Simulation summary

- Ga$_2$AgCsCl$_8$ (P$\bar{3}$, No. 147): r2SCAN+rVV10 Ga–Cl nearest-neighbor distance 2.19 Å, Ag–Cl nearest-neighbor distance 2.73 Å, Cs–Cl nearest-neighbor distance 3.69 Å
- AlRu$_4$Zr$_3$ (Pmmm, No. 47): r2SCAN Zr–Ru nearest-neighbor distance 2.68 Å, Ru–Al nearest-neighbor distance 2.73 Å
- Al$_2$MnI$_4$Br$_4$ (C2/m, No. 12): r2SCAN+U+rVV10 Al–Br nearest-neighbor distance 2.27 Å, Al–I nearest-neighbor distance 2.57 Å, Mn–Br nearest-neighbor distance 2.78 Å
- tetragonal CuNpF6 (I4/m, no. 87): r2SCAN Cu–F nearest-neighbor distance 1.92 Å, Np–F nearest-neighbor distance 2.12 Å